r²SCAN run on La5InAl5 (P-6m2) finished: unscreened plasma energy of free electrons = 2.11 eV, least unscreened plasma energy over polarisations = 2.03 eV, lowest plasmon = 12.06 eV, plasmonic quality −ε1/ε2 at 633 nm = 0.10, sunlight absorbed by an opaque piece = 40 %, daylight through a 10 nm film = 19 %
r²SCAN run on YMg3Zn8 (R3m, #160) (remark: metallic, and in good metals electrons carry most of the heat) finished: bulk over shear modulus = 1.81, longitudinal sound speed = 4.80 km/s, transverse sound speed = 2.71 km/s, mean sound speed = 3.01 km/s, Debye temperature = 350 K, minimum lattice thermal conductivity = 0.86 W/(m K)
HSE06 run on ScSbO3 (C2/c, #15) finished: calculated band gap = 4.12 eV
r2SCAN+U run on Li4Cu3AcF12 (Im-3, #204) finished: states at the Fermi level per eV per atom of its element (Cu 3d) = 4.05, states at the Fermi level per eV per atom of its element (Ac 6d) = 0.062, states at the Fermi level per eV per atom of its element (Ac 5f) = 0.009, states at the Fermi level per eV per atom of its element (F 2p) = 0.23
r2SCAN+rVV10 run on Rb2KNa3Br6 (C2/m, #12) finished: nearest neighbours (Na–Br) = 2.99 Å, nearest neighbours (K–Br) = 3.27 Å, nearest neighbours (Rb–Br) = 3.33 Å
r²SCAN run on Ni4AlSi3 (R3, #146) finished: absorption of a small sphere in water (400 to 700 nm) = 14 μm²/μm³, absorption of a small sphere in water (700 to 1350 nm) = 3.9 μm²/μm³
r²SCAN run on La2PdPt4As3 (P-4m2, #115) finished: states at the Fermi level per eV per atom of its element (La 5d) = 0.48, states at the Fermi level per eV per atom of its element (La 4f) = 0.10, states at the Fermi level per eV per atom of its element (Pd 4d) = 0.32, states at the Fermi level per eV per atom of its element (Pt 5d) = 0.42, states at the Fermi level per eV per atom of its element (As 4s) = 0.052, states at the Fermi level per eV per atom of its element (As 4p) = 0.39
r²SCAN run on Mg8Pd2Bi (C2/m) finished: nearest neighbours (Mg–Pd) = 2.64 Å, nearest neighbours (Mg–Bi) = 3.03 Å
r2SCAN+rVV10 run on Ag2CdSnSe2S2 (Fmm2, #42) finished: shear modulus = 12.2 GPa, Young's modulus = 34.2 GPa, Poisson ratio = 0.40, density = 5.38 g/cm³, hydrostatic bulk modulus = 56.5 GPa, universal anisotropy index = 1.2
r²SCAN run on Sc2CoRu (Fm-3m, #225) finished: reflectance (450 nm) = 43 %, reflectance (550 nm) = 46 %, reflectance (633 nm) = 52 %, reflectance (650 nm) = 51 %
HSE06 run on C12H21NO4 (P1, #1) finished: calculated least direct gap = 6.46 eV, calculated band gap with spin-orbit coupling = 6.41 eV
r2SCAN+U run on Cu3Mo2O8(OH)2 (P-1, #2) finished: electrons per atom (filled shells, H 1s) = 0.3, band centre from the valence band top (filled shells, H 1s) = -6.30 eV
r²SCAN run on Ti3P2S8 (P-3m1) finished: Curie temperature = 171 K, mean field temperature = 322 K, Curie Weiss temperature = 322 K, magnon bandwidth = 393 meV
r²SCAN run on BaMgZnGa2 (I-4m2, #119) finished: volume = 23.7 Å³/atom
HSE06 run on HgS (Pm-3n) finished: calculated least direct gap = 0.68 eV, calculated band gap with spin-orbit coupling = 0.65 eV, calculated least direct gap with spin-orbit coupling = 0.65 eV [measured: HgS (α (cinnabar, hexagonal), P3121): band gap 2.0 eV; HgS (α (trigonal)): band gap 2.0 eV]
r²SCAN run on Sc2AgGa3 (P3m1, #156) finished: reflectance (450 nm) = 51 %, reflectance (550 nm) = 56 %, reflectance (633 nm) = 55 %, reflectance (650 nm) = 54 %
r²SCAN run on Sr3Rh2Ge7 (Cmmm) finished: nearest neighbours (Rh–Ge) = 2.44 Å, nearest neighbours (Ge–Ge) = 2.64 Å, nearest neighbours (Sr–Ge) = 3.12 Å
r²SCAN run on Cs3SbF8 (P6_3mc, #186) finished: r2SCAN gap without the coupling = 3.73 eV
r²SCAN run on CaAuAl4 (Cmcm, #63) finished: states at the Fermi level per eV per atom of its element (Ca 3d) = 0.27, states at the Fermi level per eV per atom of its element (Au 5d) = 0.046, states at the Fermi level per eV per atom of its element (Al 3p) = 0.20
r2SCAN+rVV10 run on Ga2PaCl8 (C2/m, #12) finished: electron effective mass = 12.00 m_e
r2SCAN+rVV10 run on AcHIBr (R3m) finished: distance to the next valence band = 0.08 eV
r2SCAN+rVV10 run on C12H8CoN4O2 (P2_1/c, #14) finished: distance to the next valence band of its spin = 0.00 eV
r²SCAN run on Sr3Mg7Pd4 (C2/m, #12) finished: states at the Fermi level = 0.45 per eV per atom
r2SCAN+rVV10 run on K3BiSe3 (P2_13, #198) finished: nearest neighbours (Bi–Se) = 2.68 Å, nearest neighbours (K–Se) = 3.24 Å